We ran RPBE//rev-vdW-DF2 on the (101) surface of TiSi (Pnma) (outer planes as cut: TiSi/Ti/Ti/TiSi at depths of 0.0/1.0/1.4/2.4 Å, axes: 6.5 × 3.6 × 5.0 Å) (remark: not checked against measurements) and found that its work function φ is 4.0 eV.
We ran DFT (PBEsol) on Cu(100) with W in a quarter of its top layer (remark: the added element's arrangement is assumed) and found that its work function φ is 4.6 eV.
We ran r2SCAN+rVV10 on Ge/W(110) surface alloy with 0.25 ML Ge in the top layer (remark: the added element's arrangement is assumed) and found that its work function φ is 4.7 eV.
When the (4 3 -1) face of moly disilicide (MoSi$_{2}$) (C11b structure, unreconstructed, vicinal to (110), third lowest-energy edge termination in PBEsol at midway chemical potentials, whose least coordinated atom is Mo with 5 neighbours, with 1 fewer Si atom per period than the crystal and its terraces would have) is calculated with LDA on rescaled PBEsol geometries (remark: not checked against measurements), the work function φ is 4.2 eV.
We ran DFT (PBEsol) on one layer of pseudomorphic Cu on Ir(111) (remark: the added element's arrangement is assumed) and found that its work function φ is 4.9 eV.
When Mo(110), with half a layer of O in threefold hollows (2×1) is calculated with r2SCAN+rVV10, the work function φ is 5.2 eV.
We ran RPBE on Ta/Al(111) surface alloy with 0.25 ML Ta in the top layer (remark: the added element's arrangement is assumed) and found that its work function φ is 4.0 eV.
When (110) cleavage through a layer of substitutional Pd on Fe sites in elemental iron (Fe) (Im-3m, no. 229) (Pd at the cleaved surface after relaxation, Pd areal density 4.55 nm⁻², i.e. 1 per 4 in-plane primitive cells, uncharged cell, interlayer spacing 1.97 Å at the cut) is calculated with DFT (PBEsol), the work function φ (of the face with Pd) is 5.0 eV.
When Ta(110) under 3% of biaxial compression is calculated with DFT (PBEsol), the work function φ is 5.0 eV.
When Ru(0001) with a quarter monolayer of Cl is calculated with DFT (PBEsol) (remark: the added element's arrangement is assumed), the work function φ is 4.7 eV.
We ran optB88-vdW//rev-vdW-DF2 on a (001)-oriented surface of diplatinum silicide (Pt$_{2}$Si) (I4/mmm, no. 139) (outer planes as cut: Si/Pt2/Si/Pt2 at depths of 0.0/1.5/3.0/4.5 Å, axes: 4.0 × 4.0 × 6.0 Å) (remark: not checked against measurements) and found that its work function φ is 5.1 eV. In the lab, Pt2Si (I4/mmm) shows a work function of 5.6 eV.
When a (101)-oriented surface of copper dialuminide (CuAl$_{2}$) (I4/mcm, no. 140) (outer planes as cut: Cu/Al/Al/Cu at depths of 0.0/0.3/1.5/1.9 Å, axes: 6.0 × 6.0 × 4.9 Å) is calculated with r2SCAN+rVV10//rev-vdW-DF2 (remark: not checked against measurements), the work function φ is 4.3 eV.